Calculated properties

Within DD-r2SCAN, F on O's site next to Mg on Ga's site in β-Ga2O3 [C2/m] (in its lowest form at each charge) (remark: not checked against measurements) is found to have a (+/0) defect level above the top of the valence band of 1.25 eV, a ∂(ε(+1/0) − E_VBM)/∂P of -9 meV/GPa and a pressure coefficient of the depth of the (+1/0) charge transition level below the conduction band edge of 53 meV/GPa.
the gas-phase oxidative addition of CH₄ to Mo(CO)₅ to form MoH(CH₃)(CO)₅ was studied in r2SCAN-D4//ωB97X-D3(BJ) (remark: the same calculation in ωB97M-V missed its lab check on transition metals' reaction enthalpies), where its heat of reaction ΔH at 298 K equals 90.2 kJ mol⁻¹.
Within r2SCAN meta-GGA, a Zn atom (bonded to 4 O; 3.91 Å from the defect) at interstitial H (charge -1; as H on metal; nearest metals In at 1.8 Å, Ga at 2.7 Å, Zn at 2.8 Å, Ga at 3.1 Å and In at 3.3 Å) in underdense amorphous InGaZnO₄ of density 4.75 g/cm³ (remark: such values missed their lab check; a learned potential made the glass; usually not the lowest form at this charge) is found to have a zinc-67 quadrupolar coupling C_Q of -28.6 MHz and an asymmetry η_Q of the quadrupole coupling tensor of 0.73.
Interstitial nitrogen paired with a substitutional bismuth atom in diamond cubic Si (net charge +2 e) was studied in r2SCAN meta-GGA (remark: such values missed their lab check; one k-point can split like atoms by about 0.3 eV; the frozen core may make Si's shifts 10 to 20% too large), where its initial-state Si 2p core-level shift ΔE_B with respect to the perfect crystal for the atom at 1.3 Å from the defect centre equals 1.59 eV, its initial-state Si 2p core-level shift ΔE_B with respect to the perfect crystal for the atom at 2.0 Å from the defect centre equals 1.64 eV, its initial-state contribution to the Si 2p XPS binding-energy shift from the pristine crystal, averaged over 2 atoms 3.1 Å from the defect centre equals 0.52 eV, its initial-state contribution to the Si 2p XPS binding-energy shift from the pristine crystal, averaged over 2 atoms 3.4 Å from the defect centre equals 0.60 eV, its initial-state Si 2p core-level shift ΔE_B with respect to the perfect crystal for the atom at 3.6 Å from the defect centre equals 0.81 eV and its initial-state ΔE_B(Si 2p), defective minus perfect crystal, for a single atom 3.7 Å from the defect centre (lower signed value of 2 site types there) equals 0.80 eV.